At the DFT-r2SCAN level, Ni₃Cu in R3̄m, #166 shows a ΔEf of 0.01 eV/atom.
According to the study of a defect (r²SCAN+rVV10, along one configuration coordinate), P on S's site in perovskite SrHfS3 in Pnma has an acceptor emission bandwidth at RT of 0.38 eV and a total Huang-Rhys (HR) factor of the defect centre of 17.9.
According to DFT-r2SCAN, the (001) surface plane of PbSiC₂ in I4̄2d, #122 (remark: may be polar) has a surface energy of 1.26 J m-2.
According to r²SCANh, Ag₂MoO₅ in P1̄, #2 has a magnetic moment of 0.00 μB per atom.
According to DFT-r2SCAN, PbPa₂O₆ in P3̄1m, #162 has a calculated smallest valence-to-conduction band separation at the same k-point of 2.95 eV.
According to DFT-r2SCAN, CuAsTe in P-3m1 has a ΔEf of -0.02 eV/atom.
At the DFT-r2SCAN level, linnaeite (tricobalt tetrasulfide) shows a density of 4.81 g/cm3, a decomposition energy (negative if stable) of -43 meV/atom and a cohesion energy of 4.25 eV/atom. When Co3S4 (Fd-3m) is measured, the density is 4.86 g/cm³ (linneite, cubic).
According to RPBE, the (0001) surface plane of Bi₅NiPd₁₀Te₇ in P3m1, #156 has an E_ads(O) from RPBE of 1.60 eV, an OH adsorption energy using the revised PBE functional of Hammer, Hansen and Nørskov of 0.99 eV and an E_ads(O) − E_ads(OH) (RPBE) of 0.61 eV.